First-principles data

CH$_{2}$CHC_ads → CHCHC_ads + H_ads on aluminum-terminated Ni$_{2}$Al$_{3}$(10-11) by harmonic transition-state theory on r²SCAN+rVV10//rev-vdW-DF2 (remark: the same calculation in rev-vdW-DF2 missed its lab check on barriers) -> log10(k$_{f}$/s⁻¹) at 200 °C 2.5, log10(k$_{f}$/s⁻¹) at 300 °C 4.4, log10(k$_{f}$/s⁻¹) at 400 °C 5.7, log10 of the reverse rate constant in s⁻¹ at 300 °C, per site at unit coverages 3.5
CH$_{3}$CHCH$_{2}$(a) → CH$_{3}$CCH$_{2}$(a) + H(a) on HfN(100)-Hf/N by harmonic transition-state theory on optB88-vdW//rev-vdW-DF2 (remark: the same calculation in rev-vdW-DF2 missed its lab check on barriers) -> log10(k$_{f}$/s⁻¹) at 200 °C 4.2, log10(k$_{f}$/s⁻¹) at 300 °C 5.8, log10(k$_{f}$/s⁻¹) at 400 °C 6.9, log10 of the reverse rate constant in s⁻¹ at 300 °C, per site at unit coverages 5.2, common logarithm of the reaction probability per molecule striking the surface from the gas at 300 °C -1.7
Al(CH$_{3}$)$_{3}$* → Al(CH$_{3}$)$_{2}$* + CH$_{3}$* on Br-precovered, Al-terminated Al$_{3}$Ta(110) (7.2 Br/nm²), in-plane cell area 1.4 nm² by harmonic transition-state theory on rev-vdW-DF2 (remark: this method missed its lab check on clean surfaces' barriers; the surface itself rearranges; the layer rearranges into a lower form than its reference; the layer has a lower arrangement that the search missed; counts from the reactant's rearranged layer; may include a further rebuilding of the surface) -> log10(k$_{f}$/s⁻¹) at 200 °C 5.9, log10(k$_{f}$/s⁻¹) at 300 °C 6.8, log10(k$_{f}$/s⁻¹) at 400 °C 7.5
*IrF$_{6}$ → *IrF$_{5}$ + *F over Ir(100) by harmonic transition-state theory on rev-vdW-DF2 (remark: this method missed its lab check on barriers) -> log10(k$_{f}$/s⁻¹) at 200 °C 12.2, log10(k$_{f}$/s⁻¹) at 300 °C 12.3, log10(k$_{f}$/s⁻¹) at 400 °C 12.4, log10 of the reverse rate constant in s⁻¹ at 300 °C, per site at unit coverages -0.3, common logarithm of the reaction probability per molecule striking the surface from the gas at 300 °C 0.0